Calculated properties

HSE run on amorphous oxide with a metal composition of In:Ga:Zn = 1:2:1, O vacancy (charge +1; the missing O was bonded to 1 In, 1 Ga and 1 Zn; nearest metals In at 1.9 Å, Zn at 2.0 Å, Ga at 2.7 Å, Zn at 3.4 Å and Ga at 3.5 Å) (remark: not checked against measurements; a learned potential made the glass; it may ionize in a larger cell) finished: energy relative to the mean of the two neighbouring charge states (positive if this form is never stable) = 0.42 eV
HSE run on amorphous oxide with a metal composition of In:Ga:Zn = 2:1:2, O vacancy (charge +1; the missing O was bonded to 1 In and 3 Zn; nearest metals Zn at 1.6 Å, Zn at 1.9 Å, In at 2.5 Å, Zn at 3.2 Å and Zn at 3.5 Å) (remark: not checked against measurements; a learned potential made the glass) finished: energy relative to the mean of the two neighbouring charge states (positive if this form is never stable) = 0.64 eV
HSE run on amorphous-phase Ga2O3, O vacancy (charge +1; the missing O was bonded to 3 Ga; nearest metals Ga at 1.7 Å, Ga at 1.9 Å, Ga at 2.5 Å, Ga at 3.0 Å and Ga at 3.5 Å) (remark: not checked against measurements; a learned potential made the glass) finished: energy relative to the mean of the two neighbouring charge states (positive if this form is never stable) = 0.75 eV
HSE run on amorphous oxide with a metal composition of In:Ga:Zn = 1:3:6, O vacancy (charge +1; the missing O was bonded to 1 In, 1 Ga and 2 Zn; nearest metals Zn at 1.8 Å, Zn at 1.9 Å, Ga at 2.3 Å, In at 2.5 Å and Zn at 2.8 Å) (remark: not checked against measurements; a learned potential made the glass) finished: energy relative to the mean of the two neighbouring charge states (positive if this form is never stable) = 0.94 eV
HSE run on underdense amorphous InGaZnO4 of density 4.75 g/cm³, O vacancy (charge +1; the missing O was bonded to 1 In and 1 Ga; nearest metals Ga at 1.9 Å, In at 1.9 Å, In at 3.2 Å, Zn at 3.5 Å and Zn at 3.9 Å) (remark: not checked against measurements; a learned potential made the glass) finished: energy relative to the mean of the two neighbouring charge states (positive if this form is never stable) = 0.44 eV
HSE run on amorphous In-Ga-Zn oxide (In:Ga:Zn = 1:3:2), O vacancy holding one H (charge 0; as H on metal; the missing O was bonded to 1 Ga and 3 Zn; nearest metals Zn at 1.4 Å, Ga at 1.8 Å, Ga at 3.2 Å, Zn at 3.4 Å and Ga at 3.6 Å) (remark: not checked against measurements; a learned potential made the glass) finished: energy relative to the mean of the two neighbouring charge states (positive if this form is never stable) = 1.78 eV
HSE run on amorphous In-Ga-O with In:Ga = 1:2, O vacancy (charge +1; the missing O was bonded to 2 In and 2 Ga; nearest metals Ga at 1.8 Å, In at 2.1 Å, In at 2.2 Å, Ga at 2.5 Å and Ga at 3.8 Å) (remark: not checked against measurements; a learned potential made the glass) finished: energy relative to the mean of the two neighbouring charge states (positive if this form is never stable) = 1.63 eV
HSE run on amorphous Ga-Zn-O with Ga:Zn = 1:5, O vacancy (charge +1; the missing O was bonded to 4 Zn; nearest metals Zn at 1.8 Å, Zn at 2.3 Å, Zn at 2.5 Å, Zn at 2.7 Å and Zn at 3.1 Å) (remark: not checked against measurements; a learned potential made the glass; it may ionize in a larger cell) finished: energy relative to the mean of the two neighbouring charge states (positive if this form is never stable) = 0.80 eV
HSE run on amorphous Ga-Zn oxide (Ga:Zn = 5:1), O vacancy (charge +1; the missing O was bonded to 3 Ga; nearest metals Ga at 1.8 Å, Ga at 2.0 Å, Ga at 2.3 Å, Ga at 3.2 Å and Ga at 3.7 Å) (remark: not checked against measurements; a learned potential made the glass) finished: energy relative to the mean of the two neighbouring charge states (positive if this form is never stable) = 1.00 eV
HSE run on amorphous oxide with a metal composition of In:Ga:Zn = 3:1:2, O vacancy (charge +1; the missing O was bonded to 2 In and 1 Ga; nearest metals Ga at 1.7 Å, In at 2.1 Å, In at 2.4 Å, Ga at 3.4 Å and Zn at 3.5 Å) (remark: not checked against measurements; a learned potential made the glass) finished: energy relative to the mean of the two neighbouring charge states (positive if this form is never stable) = 0.86 eV
HSE run on amorphous In-Zn-O with In:Zn = 1:2, O vacancy holding two H (charge +1; as two H on metals; the missing O was bonded to 1 In and 3 Zn; nearest metals Zn at 1.7 Å, In at 1.9 Å, Zn at 2.2 Å, Zn at 2.7 Å and In at 3.2 Å) (remark: not checked against measurements; a learned potential made the glass) finished: energy relative to the mean of the two neighbouring charge states (positive if this form is never stable) = 2.09 eV
HSE run on amorphous Ga-Zn oxide (Ga:Zn = 1:2), O vacancy (charge +1; the missing O was bonded to 4 Zn; nearest metals Zn at 1.8 Å, Zn at 2.2 Å, Zn at 2.2 Å, Zn at 2.5 Å and Zn at 3.3 Å) (remark: not checked against measurements; a learned potential made the glass; it may ionize in a larger cell) finished: energy relative to the mean of the two neighbouring charge states (positive if this form is never stable) = 0.78 eV
HSE run on amorphous oxide with a metal composition of In:Ga:Zn = 5:1:3, O vacancy (charge +1; the missing O was bonded to 4 In; nearest metals In at 1.9 Å, In at 2.1 Å, In at 2.1 Å, In at 2.5 Å and Zn at 3.2 Å) (remark: not checked against measurements; a learned potential made the glass; the structure isn't a minimum in HSE06; it may ionize in a larger cell) finished: energy relative to the mean of the two neighbouring charge states (positive if this form is never stable) = 1.18 eV
HSE run on amorphous Ga-Zn-O with Ga:Zn = 2:1, O vacancy (charge +1; the missing O was bonded to 2 Ga and 1 Zn; nearest metals Zn at 1.9 Å, Ga at 1.9 Å, Ga at 2.5 Å, Ga at 3.1 Å and Ga at 3.2 Å) (remark: not checked against measurements; a learned potential made the glass) finished: energy relative to the mean of the two neighbouring charge states (positive if this form is never stable) = 0.77 eV
HSE run on amorphous-phase In2O3, O vacancy (charge +1; the missing O was bonded to 3 In; nearest metals In at 1.9 Å, In at 2.0 Å, In at 2.9 Å, In at 3.6 Å and In at 3.7 Å) (remark: not checked against measurements; a learned potential made the glass; it may ionize in a larger cell) finished: energy relative to the mean of the two neighbouring charge states (positive if this form is never stable) = 0.56 eV
HSE run on amorphous oxide with a metal composition of In:Ga:Zn = 1:4:1, O vacancy (charge +1; the missing O was bonded to 1 In, 2 Ga and 1 Zn; nearest metals Ga at 1.8 Å, In at 2.3 Å, Zn at 2.7 Å, Ga at 2.8 Å and Zn at 3.2 Å) (remark: not checked against measurements; a learned potential made the glass) finished: energy relative to the mean of the two neighbouring charge states (positive if this form is never stable) = 0.53 eV